Calculated properties

We ran ωB97M-V/SMD//B3LYP-D4 on TS1 (aqueous Ga–N cleavage by H2PO4⁻, Ga(OH)2(H2O)-NHGa(OH)2(H2O) cluster model of GaN) (3 further explicit waters, etchant at 1 mol/L, a path on which the metal first binds the new group; at this point: Ga-O forms) and found that its Wiberg bond order of the Ga–O bond being formed is 0.20. We ran ωB97M-V/SMD//B3LYP-D4 on TS2 (Ga(OH)2(H2O)-OGa(OH)2(H2O) + HF, Ga–O cleavage, Ga2O3 cluster model, aq.) (3 further explicit waters, etchant at 1 mol/L, a path on which the metal first binds the new group; at this point: Ga-O breaks and H transfer) and found that its bond order (Wiberg) of the Ga–O linkage to the departing fragment is 0.09, its net atomic charge of the gallium centre from intrinsic atomic orbitals is 1.39 e and its charge of the departing O atom in the intrinsic atomic orbital basis is -0.89 e.